Calculations on rhombohedral TaSiC2 [R3m] with MACE-MPA-0 (machine-learned potential) (remark: without LO-TO splitting) yield a highest phonon wavenumber at q = 0 (without LO–TO splitting) of 645 cm⁻¹. With PET-MAD-S 1.6+D3(BJ) (machine-learned potential), we obtain for monoclinic Mo2SSe2Te [P21/m] (remark: without LO-TO splitting) a highest phonon wavenumber at q = 0 (without LO–TO splitting) of 388 cm⁻¹.